Simulation summary

Calculations on the (0001) face of NpCl3 (neptunium(III) chloride) in P63/m (film thickness 10.5 Å) with r²SCAN (remark: doubtful: it includes the strain energy of another functional's geometry) yield a γ_surf of 0.3 J/m2.

With r²SCAN+SOC, we obtain for Y2RuIr3Si4 in P-4m2 a near-Fermi-level density of states (DOS, window half-width ≈ 0.4 eV) of 0.452 states/eV per atom.

With HSE, we obtain for Sb replacing Pb (SbPb) (site 2 of 2) in Pb4Sn3Se7 in C2/m (1 out of 12) a theoretical energy gap between occupied and unoccupied states of 0.000 eV.

Calculations on Pt5Cu4 in I4/mmm with MEAM (force field) (remark: without LO-TO splitting) yield a highest-frequency Γ mode without LO–TO splitting of 185 cm⁻¹.

With HSE, we obtain for the (10-10) face of CoMoAs2 in P63/mmc (film thickness 5.9 Å) a theoretical VBM–CBM gap of 0.0 eV.

Calculations on Zn replacing Al (ZnAl) in LaRhAl4Si2 in P4/mmm (1 out of 16) with r²SCAN yield a near-Fermi-level density of states (DOS, window half-width ≈ 0.4 eV) of 0.293 states/eV per atom.

Calculations on Nb2PdPtGe2 in Pmc21 with PET-OMat-S (machine-learned potential) yield a Hill shear modulus of 67.10 GPa, a VRH-averaged elastic modulus E of 179.8 GPa, a max. Γ phonon freq. (computed cell) of 258.6 cm⁻¹, an enthalpy of mixing ΔH_mix from the Pnma end members NbPtGe and NbPdGe of -4.464 meV per atom, a VRH Poisson's ratio of 0.340 and a speed of sound (longitudinal, polycrystalline) of 5.066 km/s.

Calculations on a neutral Mo-site vacancy (VMo) (next to 12 Al) in Mo2CuAl9 in P312 (36 atoms per supercell, pure elements as reference) with PET-MAD-S 1.6 (machine-learned potential) yield a defect formation enthalpy ΔHf of 3.3 eV.

With r²SCAN, we obtain for the (010) surface of Ti3Ir2CuGaAl2 in Amm2 (18.6 Å film) a γ_surf of 2.5 J/m2.

With TASK, we obtain for the (11-20) face of KLi2AsBr6 in R-3 (film thickness 13.4 Å) an EA of 3.6 eV.

With GGA-PBEsol, we obtain for a neutral Sb-site vacancy (VSb) (site 1 of 4) in CdIn4Sb4Se in Cm (30 atoms per supercell, pure elements as reference) a defect formation enthalpy ΔHf of 2.1 eV.

Calculations on a neutral S-site vacancy (VS) in In6Se3S2 in C2/m (33-atom host supercell) with r²SCAN yield an average outward movement of the atoms coordinating the defect site of -0.289 angstrom and a max. displacement of host atoms of 0.504 angstrom.

With HSE, we obtain for the (110) surface of Hf3Pd5 in P4/mmm (9.6 Å film) a work function Φ of 4.1 eV.

Calculations on Ba2Hf3O8 in C2/m with r²SCAN yield an a-axis lattice constant of 12.54 angstrom, a cell length b of 6.535 angstrom, a cell parameter along the c axis of 5.502 angstrom, a density of 7.365 g/cm3, a mean nearest-neighbour distance of 2.140 angstrom and an interaxial angle β in the conventional cell of 110.3 degrees.

Calculations on the (100) face of RhAu3Cu4 in C2/m (film thickness 10.0 Å) with N12 (remark: doubtful: it includes the strain energy of another functional's geometry) yield a γ_surf of 1.5 J/m2.

With TPSS, we obtain for Si replacing As (SiAs) (next to 2 Al and 2 In) in In2AlAs3 in C2221 (1 out of 12) (remark: doubtful: it includes the strain energy of another functional's geometry) an energy of substitution of 1.8 eV.

Calculations on Cd substituting for Ta in M-type LuTaO4 in C2/c (12.5% Cd) with r²SCAN yield a net magnetic moment of the simulation cell (spin only) of 3 μB and a maximum atom-resolved spin moment of 0.760 μB.

With PBEsol+SOC, we obtain for CeTeCl in P4/nmm a near-Fermi-level density of states (DOS, window half-width ≈ 0.2 eV) of 2.925 states/eV per atom, a maximum atom-resolved spin moment of 0.879 μB and a largest orbital moment magnitude on any atom of 1.037 μB.

With LDA, we obtain for the (110) surface of Rb2HgO2 in I4/mmm (11.6 Å film) (remark: doubtful: it includes the strain energy of another functional's geometry) a γ_surf of 0.3 J/m2.

With HSE, we obtain for the (10-10) face of Cd2ZnSe3 in P31m (film thickness 18.8 Å) an ionization energy of 6.3 eV.

Calculations on the (10-10) face of MgCu5 in R32 (film thickness 6.5 Å) with HSE yield a near-Fermi-level density of states (DOS, window half-width ≈ 0.2 eV) of 0.289 states/eV per atom.

With HSE, we obtain for the (11-20) surface of Zr2N2S in P-3m1 (7.2 Å film) an EA of 3.0 eV.

With r²SCAN, we obtain for Co substituting for Ti in 1T-TiS2 in P-3m1 (1 in 9) (remark: doubtful: it includes the strain energy of another functional's geometry) an energy of substitution of 4.1 eV.

With GGA-PBEsol, we obtain for Au8In in I4/mmm a heat of formation of -0.1 eV/atom.